At the MACE-MPA-0 (machine-learned potential) level, NiAg3 in I4/mmm shows a lowest optical phonon at the zone centre (negative if imaginary) of 100.6 cm⁻¹.